Calculated properties

ruthenium self-diffusion along the symmetric [1-210] tilt grain boundary on the (10-12) plane in hcp Ru
functional: RPBE
remark: the same calculation in r2SCAN missed its lab check
[1-210] diffusion activation energy, migration plus any defect formation: 3.40 eV
[10-1-1] diffusion activation energy, migration plus any defect formation: 3.86 eV

grain boundary diffusion of F in bcc W along the Σ3(112)[1-10] symmetric tilt boundary
functional: RPBE
remark: the same calculation in r2SCAN missed its lab check
[1-10] diffusion activation energy, migration plus any defect formation: 1.44 eV
[11-1] diffusion activation energy, migration plus any defect formation: 1.27 eV
change in diffusion activation energy from bulk to boundary (direction of lowest activation energy): 0.13 eV
Q<sub>gb</sub>,min − Q<sub>bulk</sub> + E<sub>seg</sub>: -0.91 eV

Ge diffusion in the fcc Al matrix, away from grain boundaries
functional: RPBE
remark: the same calculation in r2SCAN missed its lab check
activation energy for diffusion (including any defect formation energy): 1.14 eV

Mo self-diffusion along the Σ19 (116)[1-10] symmetric tilt grain boundary in bcc Mo
functional: r²SCAN
remark: this method missed its lab check
[1-10] diffusion activation energy, migration plus any defect formation: 1.15 eV

GB diffusion of Se in the Σ5 (210)[001] symmetric tilt GB of fcc Ag
functional: r²SCAN
remark: this method missed its lab check; may depend on the cell's width
[001] diffusion activation energy, migration plus any defect formation: 0.57 eV
[1-20] diffusion activation energy, migration plus any defect formation: 0.73 eV
change in diffusion activation energy from bulk to boundary (direction of lowest activation energy): -0.64 eV
Q<sub>gb</sub>,min − Q<sub>bulk</sub> + E<sub>seg</sub>: -1.11 eV

Ag diffusion in the Σ9 symmetric tilt grain boundary of fcc Cu with (221) boundary plane and [1-10] tilt axis
functional: GGA-PBEsol
remark: the same calculation in r2SCAN missed its lab check
[11-4] diffusion activation energy, migration plus any defect formation: 1.20 eV

Ir self-diffusion along the coincidence interface of Ir(111) with TiN(001), matched at 16:11 surface cells, rotated by 4.3°, TiN strained by 3.6% and 0.3%
functional: GGA-PBEsol
remark: the same calculation in r2SCAN missed its lab check; an idealized interface
[-101] diffusion activation energy, migration plus any defect formation: 2.77 eV
[1-21] diffusion activation energy, migration plus any defect formation: 2.77 eV
change in diffusion activation energy from bulk to boundary (direction of lowest activation energy): -1.93 eV

Cr diffusion in the fcc Au matrix, away from grain boundaries
functional: GGA-PBEsol
remark: the same calculation in r2SCAN missed its lab check
activation energy for diffusion (including any defect formation energy): 1.60 eV

H diffusion in the Σ9 symmetric tilt grain boundary of fcc Rh with (221) boundary plane and [1-10] tilt axis
functional: r²SCAN
remark: this method missed its lab check
[1-10] diffusion activation energy, migration plus any defect formation: 0.11 eV
[11-4] diffusion activation energy, migration plus any defect formation: 0.55 eV
change in diffusion activation energy from bulk to boundary (direction of lowest activation energy): -0.27 eV
Q<sub>gb</sub>,min − Q<sub>bulk</sub> + E<sub>seg</sub>: -0.61 eV

Re diffusion along the Σ5 (210)[001] symmetric tilt grain boundary in fcc Ir
functional: GGA-PBEsol
remark: the same calculation in r2SCAN missed its lab check
[001] diffusion activation energy, migration plus any defect formation: 3.38 eV
[1-20] diffusion activation energy, migration plus any defect formation: 3.54 eV

Ru self-diffusion along the coincidence interface of Ru(0001) with Si-terminated 3C-SiC(111), matched at 4:3 surface cells, rotated by 30°, SiC strained by 1.4% and 1.4%
functional: r²SCAN
remark: this method missed its lab check; an idealized interface
[2-1-10] diffusion activation energy, migration plus any defect formation: 3.58 eV
[01-10] diffusion activation energy, migration plus any defect formation: 3.58 eV
change in diffusion activation energy from bulk to boundary (direction of lowest activation energy): -1.69 eV